First-principles data

## orthorhombic Cs4Cu2PBi [Amm2]
r2SCAN results
formation energy: -0.37 eV/atom

## tetragonal Ca6SnSiO2 [P4/mmm]
PBEsol results
formation energy: -1.63 eV/atom

## orthorhombic Fe5Pt4Ni [Pmmm]
PBEsol results
formation energy: -0.18 eV/atom

## monoclinic Cu3AgCd2Si2S4Te4 [C2]
r2SCAN+D4 results
remark: doubtful: it includes the strain energy of another functional's geometry
formation energy: -0.38 eV/atom

## Pb5SSe3Te [I4mm]
PBEsol results
formation energy: -0.48 eV/atom

## SrPdBr6 [R-3m]
LDA results
remark: doubtful: it includes the strain energy of another functional's geometry
formation energy: -1.21 eV/atom

## elpasolite Rb2NaNiF6
PBEsol results
formation energy: -2.39 eV/atom

## tetragonal Mn2Co3Pt2Ni [I-4m2]
HSE06 results
remark: doubtful: it includes the strain energy of another functional's geometry
formation energy: -0.20 eV/atom

## cubic Rb2CsRhF6 [Fm-3m]
PBEsol results
formation energy: -2.32 eV/atom

## SrNiPdSi [R3m]
r2SCAN results
formation energy: -0.59 eV/atom

## orthorhombic Sr4Zn3Ga [Pmm2]
r2SCAN results
formation energy: -0.27 eV/atom

## LaTlS2 [R-3m]
LDA results
formation energy: -1.55 eV/atom

## tetragonal Ag2Cu5 [I4/mmm], relaxed from Immm
SevenNet-l3i5 (machine-learned potential) results
formation energy: 0.04 eV/atom

## Sc4LiZnGa2 [P4/mmm]
PBEsol results
formation energy: -0.47 eV/atom

## Li4Cu5 [I4/mmm]
PBEsol results
formation energy: 0.00 eV/atom

## hexagonal neptunium trichloride [P63/m]
r2SCAN results
formation energy: -2.46 eV/atom
measured: formation enthalpy -904 kJ/mol (hexagonal, 298 K)

## TiPtSi2 [Pmmm]
PBEsol results
formation energy: -0.66 eV/atom

## Y2SnTe4 [P-1], P-1 order
PBEsol results
formation energy: -1.05 eV/atom

## hexagonal TaRh3 [P63/mmc]
LDA results
remark: doubtful: it includes the strain energy of another functional's geometry
formation energy: -0.59 eV/atom

## HfMo3C2N2 [C2/m]
LDA results
remark: doubtful: it includes the strain energy of another functional's geometry
formation energy: -0.77 eV/atom

## trigonal NbV2S5Se [P3m1]
rev-vdW-DF2 results
formation energy: -1.01 eV/atom

## monoclinic Bi7SbSe12 [Pm]
r2SCAN+rVV10 results
remark: doubtful: it includes the strain energy of another functional's geometry
formation energy: -0.40 eV/atom

## monoclinic Sn2BiGaSe2S3 [Cm]
PET-OMat-S (machine-learned potential) results
formation energy: -0.40 eV/atom

## tetragonal CoNi [P4/nmm]
PBEsol results
formation energy: 0.00 eV/atom

## TaNbRu3 [Cmmm]
PET-MAD-S 1.6 (machine-learned potential) results
formation energy: -0.30 eV/atom

## inverse Heusler Ti2FeGa [F-43m]
PET-OMat-S (machine-learned potential) results
formation energy: -0.24 eV/atom

## orthorhombic CuOCl [Pna21]
r2SCAN+D3(BJ) results
formation energy: -0.49 eV/atom

## hexagonal SnSiCo6Ge4 [P6/mmm]
MACE-MPA-0 (machine-learned potential) results
formation energy: -0.23 eV/atom

## hexagonal Rb4KNaSb2 [P-6m2]
optB86b-vdW results
formation energy: -0.44 eV/atom

## orthorhombic hafnium diselenide [Pnma]
LDA results
formation energy: -1.21 eV/atom

## cubic LaAu5 [F-43m]
vdW-DF-cx results
formation energy: -0.51 eV/atom

## tetragonal TaRuFe2 [P4/mmm]
MS1 results
formation energy: -0.15 eV/atom